Simulation summary

With r²SCAN+rVV10, we obtain for a Cl atom (bonded to Al; one of 2 alike) of intact adsorbed AlCl3 on F-terminated amorphous Al2O3 (7.2 F nm⁻²) (coverage 0.90 × 10¹⁴ cm⁻²) (remark: one small patch, and a learned potential made the glass; the surface is metastable, as it has a lower form; a bond of the surface opens) a bond distance R(Cl–Al) of 2.07 angstrom and a height above the topmost non-hydrogen atom of the adsorbate-free surface of 3.3 angstrom.

With r²SCAN+rVV10, we obtain for a Cl atom (in AlClHO; bonded to Al) of the adsorbed product of the step O-AlMeCl* + H2O → O-AlCl(OH)* + CH4 (earlier: AlMe2Cl monomer binds at O-H and loses Me as CH4) on a-InGaZnO4 (6.9 OH/nm²) (coverage 0.86 × 10¹⁴ cm⁻²) (remark: one small patch, and a learned potential made the glass; the surface is metastable, as it has a lower form; the product may have lower forms) a bond distance R(Cl–Al) of 2.12 angstrom and a height above the topmost non-hydrogen atom of the adsorbate-free surface of 3.0 angstrom.

With r²SCAN+rVV10, we obtain for a Cl atom (bonded to Al of the surface; one of 2 alike) of reacted SnCl4 (split into Cl3Sn (on Al and Ni) and Cl (on Al and Ni)) on bare NiAl(110) (coverage 1.08 per nm²) (remark: other products may be lower) a length of the Cl-Al bond to the substrate of 2.27 angstrom and a height above the topmost non-hydrogen atom of the adsorbate-free surface of 2.4 angstrom.

Calculations on a Cl atom (bonded to Al, and to Rh of the surface) of intact adsorbed AlMeCl2 on pristine Rh(111) (coverage 1.01 × 10¹⁴ cm⁻²) with r²SCAN+rVV10 yield a bond distance R(Cl–Al) of 2.24 angstrom, a length of the Cl-Rh bond to the substrate of 2.45 angstrom and a height above the topmost non-hydrogen atom of the adsorbate-free surface of 2.5 angstrom.

With r²SCAN+rVV10, we obtain for a Cl atom (bonded to Al; accepting 2 H bonds from O) of intact adsorbed AlMe2Cl on SiO2(101) (α-cristobalite, single SiOH: 4.9 nm⁻²) (coverage 0.61 × 10¹⁴ cm⁻²) a bond distance R(Cl–Al) of 2.22 angstrom, a minimum H-to-acceptor distance in H-bonds accepted from oxygen donors of 2.26 angstrom and a height above the topmost non-hydrogen atom of the adsorbate-free surface of 1.9 angstrom.